Relaxed structures from a DFT study of P at the coincidence interface of Cu(001) with TiN(001)

They can include metastable forms and reference structures, such as a clean host or a free molecule. Learned potentials proposed many of the starting structures, and made any amorphous part.

A slab (Cu104N36PTi36), relaxed in r2SCAN with the first 31 atoms held:
177
Lattice="-7.5849 5.0566 0 -5.0566 -7.5849 0 0 0 35.75" pbc="T T F"
Ti -5.434 -5.484 12.796
N -3.381 -5.057 12.801
Ti -8.009 -3.838 12.8
Ti -3.754 -2.96 12.795
Ti -10.541 -2.147 12.797
Ti -6.322 -1.265 12.835
Ti -2.104 -0.383 12.797
N -0.001 -0.001 12.756
Ti -8.89 0.43 12.795
Ti -4.635 1.309 12.8
N -2.529 1.681 12.799
N -9.263 2.527 12.801
Ti -7.211 2.954 12.796
N -5.06 3.374 12.799
N -5.921 -3.395 12.881
N -8.451 -1.667 12.879
N -4.193 -0.863 12.879
N -6.724 0.865 12.881
Cu -6.232 -3.709 14.977
Cu -8.767 -1.352 14.977
Cu -3.877 -1.178 14.977
Cu -6.413 1.179 14.977
Cu -6.346 -6.317 15.24
Cu -1.272 -1.289 15.243
Cu -11.373 -1.241 15.243
Cu -6.299 3.787 15.24
Cu -8.835 -3.83 15.317
Cu -3.756 -3.778 15.316
Cu -8.888 1.248 15.316
Cu -3.809 1.3 15.317
Cu -6.322 -1.265 15.42
N -5.481 -5.479 6.497
N -8.008 -3.791 6.499
N -3.796 -2.95 6.499
N -10.537 -2.106 6.498
N -6.323 -1.264 6.51
N -2.108 -0.422 6.498
N -8.849 0.421 6.499
N -4.637 1.262 6.499
N -7.164 2.95 6.498
Ti -7.588 -5.895 6.649
Ti -3.37 -5.056 6.649
Ti -1.691 -2.529 6.649
Ti -0.002 0.001 6.64
Ti -5.057 3.368 6.649
Ti -5.899 -3.367 6.661
Ti -8.425 -1.688 6.661
Ti -4.22 -0.84 6.662
Ti -6.746 0.839 6.661
N -3.371 -5.057 8.605
N -5.9 -3.368 8.628
N -1.689 -2.528 8.605
N -8.426 -1.687 8.628
N -4.219 -0.842 8.629
N -0.002 0 8.594
N -6.745 0.839 8.628
N -2.53 1.687 8.606
N -5.059 3.37 8.606
Ti -5.478 -5.474 8.655
Ti -8.005 -3.791 8.66
Ti -3.795 -2.947 8.66
Ti -10.532 -2.108 8.656
Ti -6.322 -1.264 8.675
Ti -2.113 -0.42 8.656
Ti -8.849 0.418 8.66
Ti -4.64 1.263 8.661
Ti -7.167 2.945 8.655
Ti -5.904 -3.37 10.73
Ti -1.688 -2.525 10.706
Ti -8.428 -1.685 10.732
Ti -4.217 -0.844 10.731
Ti -10.957 -0.004 10.706
Ti -0.002 0 10.709
Ti -6.742 0.841 10.73
Ti -2.528 1.686 10.707
Ti -5.06 3.37 10.707
N -5.477 -5.477 10.764
N -8.006 -3.791 10.775
N -3.797 -2.949 10.774
N -10.534 -2.11 10.765
N -6.322 -1.264 10.803
N -2.111 -0.419 10.765
N -8.849 0.419 10.774
N -4.639 1.262 10.776
N -7.169 2.948 10.764
Cu -7.555 -5.037 17
Cu -5.082 -5.043 16.961
Cu -7.585 -2.555 16.994
Cu -10.101 -2.507 16.962
Cu -5.035 -2.527 16.999
Cu -2.553 -2.499 17.002
Cu -10.094 -0.034 17.001
Cu -7.612 -0.004 16.998
Cu -5.062 0.024 17
Cu -2.545 -0.025 16.964
Cu -0.002 -0.001 16.99
Cu -7.565 2.513 16.963
Cu -5.092 2.504 17
Cu -6.326 -6.326 18.769
Cu -8.861 -3.797 18.777
Cu -6.317 -3.788 18.788
Cu -3.794 -3.807 18.779
Cu -11.385 -1.263 18.771
Cu -8.845 -1.279 18.787
Cu -6.326 -1.269 18.782
Cu -3.802 -1.256 18.788
Cu -1.262 -1.271 18.77
Cu -8.856 1.272 18.776
Cu -6.335 1.256 18.791
Cu -3.784 1.267 18.78
Cu -6.319 3.796 18.769
Cu -7.586 -5.057 20.574
Cu -5.064 -5.065 20.569
Cu -10.123 -2.525 20.572
Cu -7.591 -2.537 20.581
Cu -5.055 -2.536 20.575
Cu -2.537 -2.53 20.567
Cu -10.113 -0.007 20.569
Cu -7.596 -0.003 20.575
Cu -5.061 0 20.569
Cu -2.523 -0.004 20.565
Cu -0.001 -0.002 20.562
Cu -7.587 2.532 20.566
Cu -5.062 2.527 20.569
Cu -6.321 -1.263 22.348
Cu -3.795 1.254 22.348
Cu -6.323 -6.333 22.361
Cu -8.864 -3.799 22.357
Cu -6.318 -3.803 22.363
Cu -3.79 -3.805 22.359
Cu -11.39 -1.264 22.361
Cu -8.861 -1.264 22.367
Cu -3.791 -1.266 22.352
Cu -1.266 -1.267 22.355
Cu -8.856 1.271 22.35
Cu -6.324 1.268 22.353
Cu -6.332 3.792 22.358
Cu -7.595 -5.073 24.133
Cu -10.134 -2.533 24.139
Cu -7.586 -2.534 24.112
Cu -5.045 -2.528 24.13
Cu -7.588 0.011 24.13
Cu -5.059 -0.001 24.15
Cu -5.066 2.52 24.15
Cu -5.062 -5.064 24.164
Cu -2.523 -2.528 24.153
Cu -10.116 0.003 24.16
Cu -2.536 -0.012 24.152
Cu -0.015 -0.007 24.163
Cu -7.591 2.528 24.153
Cu -8.862 -3.788 25.914
Cu -6.327 -3.799 25.914
Cu -3.812 -3.783 25.948
Cu -11.364 -1.279 25.947
Cu -8.854 -1.27 25.912
Cu -6.326 -1.272 25.906
Cu -3.789 1.278 25.949
Cu -6.327 -6.319 25.954
Cu -3.804 -1.263 25.952
Cu -1.266 -1.268 25.962
Cu -8.86 1.249 25.958
Cu -6.339 1.242 25.951
Cu -6.318 3.785 25.955
P -7.58 -2.536 27.627
Cu -5.067 -5.079 27.691
Cu -7.609 -4.975 27.699
Cu -9.992 -2.551 27.748
Cu -5.144 -2.528 27.699
Cu -2.587 -2.487 27.687
Cu -7.577 -0.095 27.701
Cu -5.024 0.012 27.677
Cu -10.119 0.067 27.71
Cu -2.514 0.052 27.688
Cu -7.623 2.455 27.69
Cu -5.105 2.498 27.681
Cu -7.564 4.99 27.708
Cu -11.357 -1.283 29.243
